DFT results

Calculations on CrSiO5 in Cmc21 with DFT-HSE06 yield a calculated bandgap of 4.2 eV.

With DFT-r2SCAN, we obtain for alpha-Cd3TeO6 a calculated bandgap of 1.4 eV.

With r²SCAN+D4, we obtain for ordered GaSe0.5S0.5 in P-3m1 a calculated bandgap of 1.8 eV.

With an optimally tuned hybrid with spin-orbit coupling, we obtain for InNaK2O3 in Cmme a calculated bandgap of 4.2 eV.

With DFT-r2SCAN, we obtain for AlReSi in Fdd2 a calculated bandgap of 0.5 eV.

With DD-RSH-CAM, we obtain for AlLiS2 in P1 a calculated bandgap of 5.2 eV.

Calculations on AgLiO in I4/mmm with DD-r²SCANH with spin-orbit coupling yield a calculated bandgap of 2.9 eV.

With DFT-PBE, we obtain for CeO in Fm-3m a calculated bandgap of 0.0 eV.